| Compound | System | Method | H local vibrational mode (LVM) frequency, lowest of three, host frozen [cm^-1] | H vib. freq. (fixed host, 2nd highest of 3 modes) [cm^-1] | H local vibrational mode (LVM) frequency, highest of three, host frozen [cm^-1] |
|---|---|---|---|---|---|
| interstitial hydrogen impurity just beneath the (101̄1) face of ruthenium | 7 H adatoms per cell (10.6 nm⁻²), the most weakly bound one moved to its preferred subsurface site no deeper than 2.15 Å while the rest remain adsorbed | rev-vdW-DF2 | 885 | 970 | 1049 |
| atomic H on the N-terminated ε-TaN(10-11) surface | H coverage 1.2 atoms/nm², lowest-energy site | rev-vdW-DF2 | 618 | 1224 | 1355 |